Within SevenNet-0+D3(BJ) (machine-learned potential), ordered Ca$_{3}$Si$_{0.25}$Ge$_{0.75}$O (Pmm2, No. 25) is found to have a heat of formation of -1.7 eV per atom.